DFT results

1. fluorinated alpha-Al2O3(0001), 10.2 F/nm², top Al atom (originally bonded to 3 F and 3 O) carrying 1 PEt3, in a rebuilt form of the surface, 1.37 nm² cell: r2SCAN+rVV10 (remark: the surface has many rebuilt forms, and lower ones may exist) QTAIM charge of the Al atom 2.55 e, total Bader charge of the ligands 0.15 e, outward displacement Δz of the aluminum atom 0.11 Å, minimum Al-surface bond length 1.79 Å, number of remaining Al–surface bonds 5